compound & symmetry & theory & λ at the reflectance dip [nm] & reflectance at the dip minimum [%] \\
\hline
BiO6Sr2Zr & P21/c, monoclinic & DFT (r2SCAN) & 440 & 8 \\
CrGaZn2 & P4/mmm, tetragonal & DFT (r2SCAN) & 670 & 52 \\
MnTi4 & I4/m, tetragonal & DFT (r2SCAN) & 690 & 53 \\
AlSnSrZn2 & I4mm, tetragonal & DFT (r2SCAN) & 700 & 47 \\
CGe2Y4 & Cmce, orthorhombic & DFT (r2SCAN) & 430 & 37 \\
ordered Sr0.5Ca0.5Ga2 & Immm, orthorhombic & DFT (r2SCAN) & 480 & 30 \\
In3Sr3Zn2 & Cmcm, orthorhombic & DFT (r2SCAN) & 460 & 50 \\
FeGa2Ti6 & P-62m, hexagonal & DFT (r2SCAN) & 440 & 48 \\
Al2Hf6Rh & P-62m, hexagonal & DFT (r2SCAN) & 460 & 49 \\
Co2Si7Y3 & Amm2, orthorhombic & DFT (r2SCAN) & 690 & 50 \\
HfInSc & I4mm, tetragonal & DFT (r2SCAN) & 520 & 51 \\
CoHfRhSn & F-43m, cubic & DFT (r2SCAN) & 420 & 41 \\